LaAgCu [C2/m], (110) surface, 7.7 Å film; WC; workfunction 1.7 eV
Cs2NbCl4I2 [I4/mmm], (100) surface, 7.7 Å film; HSE06; workfunction 4.6 eV
Sc-Co compound Sc<sub>5</sub>Co [C2/m], (110) surface, 12.4 Å thick layer; GGA-PBEsol; workfunction 2.9 eV
Ta2NbCN2 [P3m1], (11-20) surface, 8.9 Å film; r2SCAN+SOC; workfunction 4.5 eV
Au-Ag-Sn compound Au<sub>4</sub>Ag<sub>3</sub>Sn<sub>2</sub> [C2/m], (001) surface, 17.1 Å thick layer; MS1; workfunction 4.3 eV
Sr2AuIn3 [Cm], (010) surface, 7.3 Å film; PBEsol+D3(BJ); workfunction 3.6 eV
Zr-Ag-Al compound ZrAgAl, (100) surface slab, thickness ≈ 11 Å; r²SCAN; workfunction 3.8 eV
iron germanide Fe<sub>2</sub>Ge [I4/mmm], (110) surface, 10.8 Å thick layer; HISS (remark: doubtful: the cells may be in different spin or electronic states, so their differences needn't come from the stated change); workfunction 4.2 eV